Computed values

We ran HSE on La2CdO2 (I4/mmm) and found that its elastic stiffness constant C33 is 61.11 GPa, its elastic stiffness constant C44 is 13.46 GPa, its νH is 0.305, its speed of sound (longitudinal, polycrystalline) is 3.786 km s⁻¹, its polycrystalline transverse sound velocity is 2.004 km s⁻¹ and its Debye temperature from elastic constants is 234.5 K.
We ran GGA-PBEsol on CaNbNO2 (P4mm) and found that its elastic stiffness constant C33 is 83.92 GPa, its elastic stiffness constant C44 is 41.13 GPa, its νH is 0.301, its speed of sound (longitudinal, polycrystalline) is 6.068 km s⁻¹, its polycrystalline transverse sound velocity is 3.240 km s⁻¹ and its Debye temperature from elastic constants is 454.0 K.
When SnNb2GaSb2 (tin niobium gallium antimonide) (P-4m2, No. 115) is calculated with HSE, the elastic stiffness constant C33 is 282.3 GPa, the elastic stiffness constant C44 is 85.97 GPa, the νH is 0.222, the speed of sound (longitudinal, polycrystalline) is 5.397 km s⁻¹, the polycrystalline transverse sound velocity is 3.227 km s⁻¹ and the Debye temperature from elastic constants is 391.1 K.
When BaMgSbF (P4/nmm, No. 129) is calculated with r²SCAN, the elastic stiffness constant C33 is 50.61 GPa, the elastic stiffness constant C44 is 29.62 GPa, the νH is 0.250, the speed of sound (longitudinal, polycrystalline) is 3.985 km s⁻¹, the polycrystalline transverse sound velocity is 2.302 km s⁻¹ and the Debye temperature from elastic constants is 256.7 K.